Compound & Space group & Case & Functional & Remark & Result \\
\hline
LaAlO3 & Cmcm & F on O's site, site 8f at 0 0.31 0.09 & HSE06 & further charges may be stable & ε(+/-) − E$_{v}$ 5.30 eV; E$_{c}$ − ε(+/-) 0.78 eV \\
α-Al2O3 & R-3c & interstitial O & PBE0 & - & ε(+/0) − E$_{v}$ 1.60 eV; ε(0/2-) − E$_{v}$ 4.64 eV \\
RuAl$_{1-x}$Ga$_{x}$ (x = 0.267) & Pm-3m & random alloy & r2SCAN & - & average first-neighbour Ru–Al interatomic distance 2.59 Å; average first-neighbour Ru–Ga interatomic distance 2.58 Å \\
monoclinic AgMgSn$_{2}$Te$_{4}$(001) slab & P2/m & terminated by a half-occupied layer of AgSn over Te & r2SCAN+rVV10 & - & average surface stress (f$_{xx}$ + f$_{yy}$)/2 (positive in tension) -0.4 N/m \\
rhombohedral Ba$_{4}$HfO$_{6}$(11-20) slab & R-3c & terminated by 2 Ba over 2 O, from the bulk band edges & r2SCAN & - & IP 3.53 eV \\
palmierite-type Ba$_{3}$Nb$_{2}$O$_{8}$ & - & V$_\text{Nb}^{0}$, at the Nb-rich extreme & r2SCAN & - & E$_{form}$ 12.78 eV \\
Al$_{2.5}$Ni$_{1.5}$C$_{3}$ & R-3m & random alloy & r2SCAN & - & mixing enthalpy 170.3 meV atom⁻¹; regular-solution interaction parameter 1.272 eV per shared site; density 4.15 g/cc; relative excess volume V^E/V$_{Vegard}$ 1.5 % \\
α-quartz SiO$_{2}$ & - & N$_\text{O}$–Mg$_\text{Si}$ & r2SCAN & Mg_Si–N_O can rearrange into a lower defect & ε(2+/+) − E$_{v}$ 1.00 eV; ε(+/0) − E$_{v}$ 1.54 eV; ε(0/-) − E$_{v}$ 2.46 eV; ε(-/2-) − E$_{v}$ 3.82 eV \\
MgGeTeO6 & P-31c & self-trapped hole & r2SCAN & - & trapping energy E$_{trap}$ 0.76 eV; energy level above the valence band maximum 1.93 eV; lattice distortion energy 1.17 eV; hopping activation energy E$_{a}$ 0.13 eV \\
monoclinic Ca$_{2}$B$_{6}$O$_{11}$ & P2$_{1}$/c & - & r2SCAN & - & distance to the convex hull 0.0 meV atom⁻¹; cohesive energy (E$_{coh}$) 6.68 eV atom⁻¹; density 2.89 g/cc \\
Ti8O15 & P-1 & neutral O vacancy, site 2i at 0.43 0.65 0.52, O-rich & r2SCAN+U & - & E$_{form}$ 5.29 eV \\
tetragonal Pd2SmGe2 (001) surface & I4/mmm, No. 139 & half a layer of Sm termination above Ge & r2SCAN & - & surface relaxation Δz of the outer Sm atoms (relative to the slab center, outward positive) -0.44 Å \\
Gd$_{x}$Bi$_{1-x}$VO$_{4}$ (x = 0.75) & I4$_{1}$/amd & random alloy & HSE06 & - & calculated band gap 4.18 eV \\
monoclinic Ba$_{2}$SrSnSe$_{4}$(001) slab & P2/m & terminated by a half-occupied layer of BaSn over 2 Se & r2SCAN+rVV10 & - & surface energy γ 0.58 J m⁻² \\
monoclinic Cu$_{2}$SiS$_{3}$(010) slab & - & terminated by S over CuSiS, from the bulk band edges & r2SCAN & - & IP 5.35 eV \\
tetragonal MnAu$_{4}$(101) slab & I4/m & terminated by Au over Mn & r2SCAN & - & vacuum work function 4.63 eV \\
Co$_{x}$Ga$_{1-x}$Pt$_{3}$ (x = 0.75) & Pm-3m & random alloy & r2SCAN & - & mixing enthalpy 10.9 meV atom⁻¹; regular-solution interaction parameter 0.232 eV per shared site; total spin moment per atom 0.58 Bohr magnetons per atom; density 18.38 g/cc; relative excess volume V^E/V$_{Vegard}$ 0.0 % \\
ScRu6P4 & P-6m2 & (20-21) surface, ending in half a plane of P over Ru and, on the other side, ending in half a plane of P over P and 2 P & r2SCAN & - & γ$_{avg}$ 2.09 J m⁻²; mean tensile surface stress averaged over in-plane directions 1.6 N/m \\
triclinic Li$_{3}$Ga(BO$_{3}$)$_{2}$(100) slab & P-1 & terminated by O over Li$_{2}$B, O and O & r2SCAN & - & surface relaxation Δz of the outer O atoms (relative to the slab center, outward positive) -0.32 Å \\
ScCu4In & F-43m & (111) surface, ending in 3 Cu over In and, on the other side, ending in Sc over Cu & r2SCAN & - & γ$_{avg}$ 1.76 J m⁻²; mean tensile surface stress averaged over in-plane directions 0.5 N/m \\
orthorhombic La$_{3}$Pd$_{4}$Zn$_{4}$ & Immm & Pd and Zn on each other's sites, charge: 0 & r2SCAN & - & antisite pair formation energy (nearby sites) 0.65 eV \\
monoclinic AgCu$_{3}$F$_{6}$(20-1) slab & C2/m & terminated by 2 F over F, pattern: 1 of 2 that end so & r2SCAN & - & sphere-integrated magnetisation of the outermost copper atoms 0.53 μ_B \\
beta-Si3N4 & P63/m & Au on Si's site & DD-RSH-CAM & - & ε(2-/3-) − E$_{v}$ 4.13 eV; E$_{c}$ − ε(2-/3-) 2.79 eV \\
Sr3Sn2O7 & Cmcm & - & r2SCAN & - & distance to the convex hull 1 meV atom⁻¹; cohesive energy (E$_{coh}$) 5.22 eV atom⁻¹; density 5.97 g/cc; ΔH$_{f}$ (incl. SOC) -2.570 eV atom⁻¹ \\
Bi4MgO8 & P-1 & (10-1) surface, ending in Bi over O, from the bulk band edges & r2SCAN & - & EA 3.36 eV \\
monoclinic HfO$_{2}$ & - & Sr$_\text{Hf}$–Ba$_\text{Hf}$ & HSE06 & the host may rearrange around Ba_Hf–Sr_Hf(0) & metastable ε(0/-) − E$_{v}$ 2.01 eV; metastable E$_{c}$ − ε(0/-) 3.68 eV \\
layered LiNbO$_{2}$(10-10) slab & - & terminated by Nb (out of NbO$_{2}$) over 2 O (out of NbO$_{2}$) and 2 Li, from the bulk band edges & HSE06 & - & EA 1.35 eV \\
orthorhombic Cu$_{2}$HgSiSe$_{4}$ & Pmn2$_{1}$ & La$_\text{Hg}$ & DD-RSH-CAM & - & ε(+/0) − E$_{v}$ 1.45 eV; E$_{c}$ − ε(+/0) 0.00 eV \\
(Y$_{x}$Ca$_{1-x}$)$_{2}$Ru$_{2}$O$_{7}$ (x = 0.625) & Fd-3m & random alloy & r2SCAN & - & average first-neighbour Y–O interatomic distance 2.40 Å; average first-neighbour Ca–O interatomic distance 2.47 Å \\
BAs & - & V migration by the interstitial mechanism, zinc-blende, charge +1, unpaired electrons: 2 & RPA+ on HSE06's orbitals & this method missed its lab check & migration energy E$_{m}$ for 3D transport 2.59 eV \\
CuPt-ordered In$_{2}$AsP & R3m & - & r2SCAN+rVV10 & - & distance to the convex hull 6 meV atom⁻¹; cohesive energy (E$_{coh}$) 3.33 eV atom⁻¹; density 5.20 g/cc \\
TiSnO3 & P21/m & interstitial Sn & r2SCAN+rVV10 with HSE06 band edges & further charges may be stable & zero-phonon energy for electron capture at a centre of charge +4 1.76 eV; d$_{FC}$ (electron capture, initial charge state +4) 0.52 eV; mean phonon energy ħω for electron capture at q = +4 48 meV; Huang–Rhys factor (lower bound) for electron capture in the +4 charge state 10.8; classical electron capture barrier for charge state +4 0.74 eV; PL peak position for radiative electron capture by the +4 charge state 1.24 eV \\